Computed values

1. V5Mn6Si (Cmmm), (010) surface, 6.0 Å film: DFT-PBEsol (remark: doubtful) surface energy 3.58 J/m²
2. beta-Mn-type Ag2Pd3S (001), 7.2 Å film: DFT-r2SCAN surface energy 1.03 J/m²
3. AuBi2Cu3Sn2 (11-20) (P3m1), 4.3 Å film: PET-OMat-S (machine-learned potential) surface energy 0.54 J/m²
4. Fe4CoAl2 (R-3m), (0001) surface, 5.8 Å film: SevenNet-0 (machine-learned potential) surface energy 2.83 J/m²
5. O7Sc2Zr2 (010) (C2/m), 13.3 Å film: DFT-HSE06 surface energy 1.09 J/m²
6. MgSiPAs (Cc), (010) surface, 12.4 Å film: HISS (remark: doubtful: it includes the strain energy of another functional's geometry) surface energy 0.88 J/m²
7. MgZr2Pt (P4mm), (110) surface, 7.0 Å film: r2SCAN+SOC (remark: doubtful: it includes the strain energy of another functional's geometry) surface energy 1.57 J/m²
8. Ag2GaSc4Zn (11-20) (R-3m), 11.8 Å film: DFT (LDA) (remark: doubtful: it includes the strain energy of another functional's geometry) surface energy 1.44 J/m²
9. MnNi2Zn (Fm-3m), (110) surface, 4.0 Å film: DFT-PBEsol surface energy 1.93 J/m²
10. Al4NiPtRu2 (11-20) (R-3m), 10.5 Å film: HSE03 (remark: doubtful: it includes the strain energy of another functional's geometry) surface energy 1.97 J/m²
11. NbSiY (100) (I4/mmm), 7.9 Å film: vdW-DF2 (remark: doubtful: it includes the strain energy of another functional's geometry) surface energy 1.60 J/m²
12. Sc3Si2Zn4 (10-10) (P-62m), 5.6 Å film: PET-OMat-S (machine-learned potential) surface energy 1.52 J/m²